crystal	method	density of states within about 0.4 eV of the Fermi level [states/eV per atom]	highest zone-centre vibration of the computed cell [cm⁻¹]
3R-NbS2	r2SCAN+D3(BJ)	0.701	392.7